First-principles data

formula & symmetry & system & functional & S Bader charge [e] & S Bader volume [Å^3] \\
\hline
MoN & Pnma & S interstitial defect, another low-energy configuration, substitutional S on the N sublattice with the ejected N left off-lattice, S with 6 Mo and 7 N neighbors and 0.08 Å from the closest N site of the perfect crystal & DFT-r2SCAN & -1.05 & 13.7 \\